Computed values

Crystal & Case & Method & Remark & Long-range migration barrier from the deepest site (charge +1) [eV] \\
\hline
H_i in low-density a-InGaZnO$_{4}$ (ρ = 5.24 g/cm³) & sample #4, 168 atoms & DD-PBE0 & a learned potential made the glass; the activation energy is too high, to judge by measurements; the highest saddle's energy is only estimated & 1.34 \\